DFT results

1. tetragonal La$_{2}$CoAuN (P4/mmm): r²SCAN states at the Fermi level per eV per atom of its element (La 5d) 0.59, states at the Fermi level per eV per atom of its element (La 4f) 0.092, states at the Fermi level per eV per atom of its element (Co 3d) 0.68, states at the Fermi level per eV per atom of its element (Au 5d) 0.080, states at the Fermi level per eV per atom of its element (N 2p) 0.072
2. monoclinic MgGa$_{2}$I$_{8}$ (C2/m): r2SCAN+rVV10 shifted to the HSE06 gap onset of direct absorption at 1 per μm 2.97 eV, calculated onset above band gap 0.19 eV, onset of direct absorption at 10 per μm 3.89 eV, direct absorption at 589 nm 0.00 per μm, efficiency of an ideal solar cell 0.5 μm thick by direct absorption 4.7 %